Calculated properties

r²SCAN+U predicts that NiRhAsO₆ (No. 163) (at a temperature of 600 K) has a lattice thermal conductivity within one 100 nm grain (a) of 5.6 W/(m K), a lattice thermal conductivity within one 100 nm grain (b) of 5.6 W/(m K) and a lattice thermal conductivity within one 100 nm grain (c) of 3.2 W/(m K).